Calculated properties

At the PBEsol level, HfSiO4 (space group Fmmm) shows a CBM effective mass of 0.78 m₀. At the PBEsol level, trigonal ordered HfSe1.5Te0.5 (space group #164) (remark: doubtful: it includes the strain energy of another functional's geometry) shows a ΔH_f of -1.20 eV per atom. According to MACE-MPA-0 (machine-learned potential), rhombohedral HfZrCN (space group #160) (under biaxial strain of -0.8% in the (0001) plane) has an energy difference ΔE with respect to the unstrained lattice of 2.845 meV per atom and a mean in-plane normal stress in the tension-positive convention of -4.692 GPa. At the PET-MAD-S 1.6 (machine-learned potential) level, Ca4GaSb (space group R-3m) shows an average volume per atom of 33.7 A^3/atom. According to CHGNet 0.3.0 (machine-learned potential), cesium silver antimony bromide double perovskite (space group #225) has an average volume per atom of 36.6 A^3/atom. At the optB88-vdW level, cubic AuAgSc2 (space group #225) shows a lowest zone-center optical phonon frequency (negative if imaginary) of 61.19 cm^-1. At the PBE level, tetragonal RuCoSnAl (space group #99) (under biaxial strain of -2% in the (001) plane) shows an average volume per atom of 14.1 A^3/atom. According to LAK, indium nitride (InN) (under uniaxial strain of +0.75% in the [1-100] direction) has an energy difference ΔE with respect to the unstrained lattice of 0.422 meV per atom and an axial stress under uniaxial loading (tensile positive) of 1.204 GPa. According to PBE+D3(BJ), orthorhombic HgZn3Se2Te2 (space group #25) has an average volume per atom of 27.0 A^3/atom. According to PBEsol, trigonal MoCo8Ni (space group #156) has a mass per unit volume of 9.512 g/cc, a mean nearest-neighbour distance of 2.433 Å, a lattice parameter a of 2.512 Å, a cell parameter along the c axis of 20.00 Å and an average nearest-neighbor distance at the 12-coordinate Mo site of 2.571 Å. At the PBEsol level, antiperovskite Sc3SnC (constrained to the Sc3AlC lattice) shows an average DOS within approximately ±0.2 eV of the Fermi level of 0.482 states/eV per atom, an isotropic shear modulus μ (Hill approximation) of 89.51 GPa, a Hill Young's modulus E_H of 212.5 GPa, an elastic stiffness c11 of 249.9 GPa, an elastic stiffness c12 of 44.78 GPa and an elastic stiffness c44 of 81.74 GPa. According to PBEsol, trigonal InAlAsSb (space group #156) (under uniaxial strain of +1% in the [11-20] direction) has a lattice parameter a of 4.293 Å, a cell parameter along the c axis of 7.125 Å, a mass per unit volume of 4.909 g/cc, a mean nearest-neighbour distance of 2.610 Å, a shortest Al–neighbor distance in the first coordination shell of 2.565 Å and a longest Al bond length in the first coordination shell of 2.668 Å. At the r²SCAN level, rhombohedral RuIr (space group #166) shows an average volume per atom of 13.9 A^3/atom. At the PBEsol level, L12 Pt3Sn (under biaxial strain of -0.75% in the (110) plane) shows a mass per unit volume of 18.29 g/cc, a mean nearest-neighbour distance of 2.812 Å, a shortest Sn–neighbor distance in the first coordination shell of 2.812 Å, a longest Sn bond length in the first coordination shell of 2.859 Å and a strain along the (110) plane normal of 0.902 %. According to r²SCAN, hexagonal PdCd (space group #187) has a Debye temperature from elastic wave velocities of 227.2 K. At the LDA level, orthorhombic VTi2NbSi8 (space group #38) (constrained to the HfTi2NbSi8 lattice) shows a computed bandgap of 0.00 eV.